When MgSn2S2Se [I4mm] (on the lattice of MgPb2S2Se) is calculated with LDA, the computed VBM–CBM gap is 0.43 eV.

We ran PBEsol+DMFT on K2PbMnV2O8 [P-3m1] (using the K2BaMnV2O8 cell parameters) and found that its computed VBM–CBM gap is 3.12 eV.